First-principles data

[HSE06] wurtzite BeO in #186, H_i-v_O pair, energetically preferred configuration in each charge state (remark: not checked against measurements): lowest principal value of the elastic dipole (positive if it expands the crystal) (charge -3, Fermi level at the valence band top) = 16.4 eV, middle principal value of the elastic dipole (positive if it expands the crystal) (charge -3, Fermi level at the valence band top) = 19.3 eV, highest principal value of the elastic dipole (positive if it expands the crystal) (charge -3, Fermi level at the valence band top) = 31.6 eV